Computed values

gas-phase reaction of IrH(PF₃)₃ with Si₂H₆ giving the oxidative-addition product IrH(SiH₃)₂(PF₃)₃ | transition-state theory with Eckart tunneling on ωB97M-V//ωB97X-D3(BJ) (remark: this method missed its lab check on rates; overstated, as the saddle lies below the reactants; may be far slower at low pressure) | log10 k_HPL at 100 °C (k in cm³/molecule/s): -14.8 | log10 k_HPL at 200 °C (k in cm³/molecule/s): -14.9 | log10 k_HPL at 300 °C (k in cm³/molecule/s): -15.0 | log10 k_HPL at 400 °C (k in cm³/molecule/s): -15.0
glassy SiO₂ of low density, reaction Si-O + NH3 → Si-NH2 + H-O of one molecule with one Si-O bond, in the activated complex for reaction at Si in 4-fold O coordination, cleaving a typical 1.63 Å bond to O that links 2 Si at an angle of 127° | r2SCAN+rVV10 (remark: the glass is a bond-switching model) | imaginary frequency ν‡ with the rest of the glass network frozen: 192 cm-1 | d(Si–O) between the attacked and leaving atoms: 2.21 angstrom | distance between the attacked Si and the N of the molecule: 1.81 angstrom | distance d(N–H) between the molecule's N and the H being transferred: 1.47 angstrom | distance between the leaving O and the transferred H: 1.06 angstrom
amorphous multicomponent oxide with In, Ga and Zn cations in a mole ratio of 1:1:2, O atom (bonded to 2 Ga and 1 Zn; 3.14 Å from the defect) at an O vacancy (charge 0; the missing O was bonded to 1 In and 2 Zn; nearest metals Zn at 1.6 Å, Zn at 1.6 Å, In at 2.1 Å, Zn at 2.8 Å and In at 3.0 Å) | r²SCAN (remark: not checked against measurements; a learned potential made the glass; with the core hole its sign may differ) | O 1s binding energy shift in the initial-state approximation, relative to the O mean in the pristine film: -0.01 eV | initial-state O 1s core-level shift (CLS) from the same atom's binding energy in the pristine structure: -0.05 eV
polar Pca2₁ HfO₂ containing Nd on 6.25% of cation sites together with compensating O-site vacancies on 1.56% of O sites, (001) film with εxx = εyy = 0% in the film plane, one Hf₃₀Nd₂O₆₃ SQS supercell, homogeneous reversal, former spacer layers carrying the polarization afterwards and former polar layers acting as spacers | LDA (remark: the same calculation in r2SCAN+rVV10 missed its lab check; real films switch at far lower fields) | intrinsic switching field from the maximum slope of the energy path, forward: 18.1 MV/cm | intrinsic Ec from the steepest slope of the path (backward): 9.8 MV/cm
clean InAs (111)B substrate with the (2×2) surface structure, reaction HCl(g) → Cl* + H* (dissociative adsorption) at two atoms of one trimer (bare As and bare As), surface supercell of 1.92 nm² | transition-state theory on rev-vdW-DF2//r2SCAN+rVV10 (remark: r2SCAN+rVV10 missed its lab check on barriers; a lower path may exist) | base-10 logarithm of the per-site rate (s⁻¹, per free site) of barrier crossing from the gas at 1 Torr and 400 °C: -3.6 | base-10 logarithm of the per-site rate (s⁻¹, per free site) of barrier crossing from the gas at 1 Torr and 550 °C: -2.3 | base-10 logarithm of the per-site rate (s⁻¹, per free site) of barrier crossing from the gas at 1 Torr and 700 °C: -1.4 | log10[k(400 °C)/s⁻¹], starting from the adsorbed state: 3.7 | log10[k(550 °C)/s⁻¹], starting from the adsorbed state: 5.3
one chlorine atom on suspended defect-free graphene | rev-vdW-DF2 on r2SCAN+rVV10 geometries (remark: r2SCAN+rVV10 missed the one such barrier measured; bonds of the sheet break open; the atom probably desorbs more easily than it passes; partly strain, at r2SCAN+rVV10's lattice constant) | energy barrier for passing through the sheet from the landing site: 13.03 eV
Mg at a (112̄4)[11̄00] STGB in hcp Ru, solute in place of Ru, solute density per area 1.55 nm⁻² | r2SCAN + Landauer transport (remark: this method missed its lab check on pure metals' clean boundaries; may not be converged) | excess specific resistance relative to the clean boundary: -0.060 fΩ m² | area-specific resistance: 0.683 fΩ m² | 1 − T̄ (T̄ = mean electron transmission probability): 54.6 % | G/A (Landauer): 0.8001 ×10¹⁵ S/m²
amorphous multicomponent oxide with In, Ga and Zn cations in a mole ratio of 2:1:2, Zn atom (bonded to 5 O; 3.43 Å from the defect) at an O vacancy holding one H (charge -1; as H on metal; the missing O was bonded to 1 Ga and 3 Zn; nearest metals Zn at 1.7 Å, Ga at 2.1 Å, Zn at 2.5 Å, Zn at 2.8 Å and In at 2.8 Å) | HSE06 on r2SCAN geometries (remark: such values missed their lab check; a learned potential made the glass; it may ionize in a larger cell; metals trap two of the electrons, and in HSE06 such forms are almost never as stable as charge +1) | ⁶⁷Zn NQCC (C_Q): 9.9 MHz
oxidative attack of HO₂⁻ on the Si–Si bond of the SiH₂(SiH₃)–SiH₃ cluster model of Si in water, multistep oxidation in 1 M etchant with 6 extra explicit solvent waters | LC-ωPBE-D3(BJ)/SMD//B3LYP-D4 (remark: this method missed its lab check) | Δ‡G at 25 °C (greatest increase from the reactants or any preceding local minimum): 87.1 kJ/mol | lg(k/s⁻¹) per bond from Eyring theory at 25 °C and c(etchant) = 1 mol/L: -2.5
the gas-phase protolysis Rh(EtCp)(CO)2 + HCOOH → Rh(HCOO)(CO)2 + EtCpH, EtCpH: 1-ethylcyclopentadiene | transition-state theory with Eckart tunneling on ωB97M-V//ωB97X-D3(BJ) (remark: this method missed its lab check on rates; part of the path wasn't followed, so the barrier may be higher) | log10 k_HPL at 100 °C (k in cm³/molecule/s): -28.3 | log10 k_HPL at 200 °C (k in cm³/molecule/s): -25.6 | log10 k_HPL at 300 °C (k in cm³/molecule/s): -23.8 | log10 k_HPL at 400 °C (k in cm³/molecule/s): -22.5
the reaction Ta(N(CH3)2)4(NH3)* → Ta(HN(CH3)2)(N(CH3)2)3(NH2)* on N-terminated ε-TaN(10-11) | RPBE//rev-vdW-DF2 (remark: a reactant or product has no intact minimum; further bonds break past the saddle) | activation barrier relative to the adsorbed reactant: 0.82 eV
gaseous S(OMe)2, name: dimethoxosulfur | G0W0@ωB97X-D3(BJ)//ωB97X-D3(BJ) (remark: not checked against measurements) | binding energy of occupied level 11, counted from the highest, with levels of like energy grouped: 20.5 eV | binding energy of occupied level 12, counted from the highest, with levels of like energy grouped: 23.0 eV | binding energy of occupied level 13, counted from the highest, with levels of like energy grouped: 24.0 eV | binding energy of occupied level 14, counted from the highest, with levels of like energy grouped: 31.7 eV | binding energy of occupied level 15, counted from the highest, with levels of like energy grouped: 32.9 eV
6-layer WSe₂ slab with layer registry AbA BcB CaC AbA CaC AbA, anions in capitals, sites labeled bottom to top, uppercase for anions and lowercase for cations | rev-vdW-DF2 (remark: not checked against measurements) | valence band edge referenced to the upper vacuum level: -5.113 eV | CB edge position vs. top vacuum level: -4.100 eV
gas-phase dissociative ionization e⁻ + Bi(NMe2) → Bi + NMe2⁺ (rearranged) + 2 e⁻ | CCSD(T)//ωB97X-D3(BJ) (remark: not checked against measurements; a ground state's spin is unsure) | thermochemical onset at 0 K: 7.20 eV
N(CH₃)₂(ads) on (Al,Rh)-terminated RhAl(110) with preadsorbed Al (11.9 nm⁻²), A = 1.01 nm² | optB88-vdW//rev-vdW-DF2 (remark: the same calculation in rev-vdW-DF2 missed its lab check on clean surfaces) | formation energy referenced to gas-phase CH₄, NH₃ and H₂: 0.31 eV | weakening of adsorption relative to the clean surface (positive if weaker): -0.98 eV
anatase titanium dioxide, Ni-on-Ti substitution (NiTi), total magnetic moment 0 μB for q = 0 and 1 μB for q = -1 | HSE (remark: the same atoms are lower as another defect; the host also self-traps holes; such barriers missed their lab check, and real ones can be far lower) | ΔEb for hole capture, q = -1 (classical, from potential energy curves along the configuration coordinate): 0.01 eV | Marcus-theory energy barrier to hole capture, initial charge -1: 0.01 eV
dissociation of adsorbed H₂O₂ into adsorbed OOH and H on CH₂CHCH₂-precovered Mo(110) (2.7 CH₂CHCH₂ per nm²), A = 1.12 nm² | RPBE//rev-vdW-DF2 (remark: only an estimate, as no saddle converged; a reactant or product has no intact minimum) | apparent activation energy relative to the gas-phase reactant: 0.24 eV
cyclo[C(CH2)CHCHCHCH] adsorbed on Ir(100) | rev-vdW-DF2 | change in zero-point energy upon adsorption: 0.03 eV | Bader charge on the adsorbate (net): -0.12 e | change in work function due to adsorption of one adsorbate per 1.19 nm²: -1.03 eV | highest harmonic wavenumber of the adsorbate: 3110 cm-1
nitrogen substituting for oxygen in amorphous gallium zinc oxide with Ga:Zn = 1:1, O site originally coordinated by two Ga (1.85, 1.89 Å) and one Zn (1.97 Å), Fermi level at the CBM, referenced to ½N₂ and ½O₂ | HSE (remark: a learned potential made the glass; not checked against measurements, and a related check on crystals missed; a single hole may be bound too weakly; one site in one model) | E_form, charge state 0: 4.65 eV
cubic BN (F-43m) containing 5.3×10²¹ cm⁻³ substitutional C on N sites (6.25% site fraction), neutral dopants in a periodic supercell, undoped r2SCAN lattice parameters, without SOC | LAK on r2SCAN geometries (remark: not checked against measurements) | centroid of the C p resonance in the valence band relative to E_VBM: -1.39 eV | bottom of the C p level in the valence band (above the valence band edge): -1.61 eV | top of the C-p-derived valence-band states above the valence band maximum: -1.19 eV | filling of the valence-band C p level: 100 % | share on C of the C p level in the valence band: 29 %
amorphous In-Ga-Zn oxide (In:Ga:Zn = 4:1:1), In atom (bonded to 6 O; 3.79 Å from the defect) at an O vacancy holding one H (charge -1; as H on metal; the missing O was bonded to 4 In; nearest metals In at 1.9 Å, In at 1.9 Å, In at 2.2 Å, In at 2.7 Å and In at 3.9 Å) | LAK on r2SCAN geometries (remark: such values missed their lab check, which had only other elements; a learned potential made the glass; it may ionize in a larger cell; metals trap two of the electrons, and in HSE06 such forms are almost never as stable as charge +1) | C_Q (e²qQ/h) of ¹¹⁵In: 200 MHz
alpha-AlF₃ (011̄2), 6-fold coordinated site, reaction Al* + PMe3(g) → Al(PMe3)* at a top Al atom (originally bonded to 6 F), cell area 1.92 nm² | rev-vdW-DF2//r2SCAN+rVV10 (remark: not checked against measurements; a state may be metastable) | reaction energy of the ligand's uptake: -1.62 eV
clean GaN(101̄0), band of the antisymmetric Si-C stretch of CH3 bonded to Si (mixed with the rock of CH3 bonded to Si; the lower in wavenumber of 2 such; one mode per cell) at the reacting site after the step SiMe3(NMe2) → SiMe3* + NMe2*, simulation cell of 1.0 nm² | r2SCAN+rVV10 (remark: the product may have lower forms) | d_avg of the bonds involved in the stretching mode: 1.882 angstrom | Cartesian force constant of the bonded pair projected onto the bond axis: 13.6 eV/Å² | band composition (share of the assigned motion): 52 %
bare w-ZnO(101̄0), F atom (in ClF2; bonded to Cl, and to Zn of the surface) of reacted ClF3 (split into ClF2 (on O and Zn) and F (on Zn)), 0.75 nm⁻² coverage | HSE06 ΔSCF on r2SCAN+rVV10 geometries (remark: not checked against measurements; other products may be lower; less sure, as electrons probably drifted into a level that the hole pulls down) | F 1s core-level shift vs. the mean of the 3 F atoms bonded to Cl in gas-phase ClF₃: -3.29 eV